Compound	Symmetry	Method	ΔE_f [eV atom⁻¹]
LaAl3C3	Pnma, orthorhombic	r²SCAN	-0.27
Sr3AlO4F	I4/mcm, tetragonal	HSE06	-3.15
Zr2CO	R-3m	r²SCAN	-1.84
Ca2Pd9Hg	P4/mmm, tetragonal	r²SCAN	-0.39
Ca2MnPtSi2O10	P2/c	r²SCAN	-2.51
T2-MgAl2C2	P-3m1, trigonal	r2SCAN+rVV10	-0.20
Hf5C4N	R-3m	r²SCAN	-1.29
FeSn4	P4/mmm, tetragonal	r²SCAN	0.14
BSCl	P-3m1, trigonal	optB86b-vdW	-0.71
Ce2Ta4C5	C2/m	r²SCAN	-0.63
Y8HfN8F2	R-3m	r2SCAN+rVV10	-2.35
Zr3Pb2C2	P-3m1, trigonal	r²SCAN	-0.70